Simulation summary

compound & space group & case & theory & conduction band minimum below the vacuum level [eV] & experiment \\
\hline
AlZrTaO6(100) surface & P4_2nm, tetragonal & d_slab = 9.3 Å & PBEsol & 4.63 & - \\
Y2O3 & - & (001) film, about 13 Å thick, with Gd for the outermost Y & PBEsol & 1.88 & - \\
KTlSe2(100) surface & I4/mcm, tetragonal & d_slab = 12.0 Å & WC & 4.28 & - \\
NaSrBi & - & film, in (10-10) orientation,, approximately 7 Å thick, indexed in the ordered unit cell, with Ba on the outermost Sr sites & EV93 & 2.11 & - \\
CdI2 (cadmium diiodide) & P-3m1, trigonal & two-dimensional structure, 4-layer-thick film & rev-vdW-DF2 & 4.26 & - \\
Cs2GeBr6 & Fm-3m & (111) surface, 12.3 Å film & BLYP+D3(BJ) & 4.46 & - \\
Ge3O4 & Pbam & (010) surface, 20.9 Å film & r²SCAN+rVV10 & 3.97 & - \\
AcTlSe2(11-20) surface & R-3m, rhombohedral & d_slab = 11.3 Å & HSE06 & 2.43 & - \\
ZrSnS4 & Cm & sheet, 2 layers & HSE06+D3 & 6.06 & - \\
SnO (tin(II) oxide) & Pca2_1, orthorhombic & two-dimensional structure, number of layers: 1 & EV93 & 2.05 & SnO (P4/nmm): electron affinity = 3.8 eV (printed film about 4 nm thick, UPS) \\
Be2HgZnSe4(010) surface & Cm, monoclinic & d_slab = 9.7 Å & r2SCAN & 3.78 & - \\
H2Cd2O3 & - & two-dimensional structure & HSE06 & 2.18 & - \\
MgCd2SSe2(100) surface & Cmc2_1, orthorhombic & d_slab = 18.9 Å & r²SCAN+D4 & 4.19 & - \\
TlCuBiCl6 & C2 & (100) surface, 3.5 Å film & PBEsol & 5.80 & - \\
AsP & P2_1/m, monoclinic & two-dimensional structure, number of layers: 1 & MS1 & 3.84 & - \\
MgBe2N2(10-11) surface & P-3m1, trigonal & d_slab = 11.4 Å & r²SCAN+D3(BJ)-ATM & 0.94 & - \\
Al2BP2As(100) surface & I-4m2, tetragonal & d_slab = 3.6 Å & PBEsol & 3.60 & - \\
Ga4N3P(11-20) surface & R3m, rhombohedral & d_slab = 5.0 Å & r2SCAN & 4.25 & - \\
Rb2SrSnTe4 & I-42m & (001) surface, 15.9 Å film & PBEsol & 4.24 & - \\
IrPTe & P213 & (001) surface, 15.1 Å film & HSE06 & 4.39 & - \\
MgCd2S3(010) surface & Cmc2_1, orthorhombic & d_slab = 10.6 Å & HSE12s & 3.77 & - \\
Al3B2P4As(010) surface & Cm, monoclinic & d_slab = 3.6 Å & r²SCAN+D3(BJ) & 3.84 & - \\
Hg5SeTe4 & I-4 & (100) surface, 10.2 Å film & LDA & 4.18 & - \\
InAsS3 & - & P_As defect in a sheet, substituted fraction x = 1/4 & vdW-DF3-opt2 & 5.16 & - \\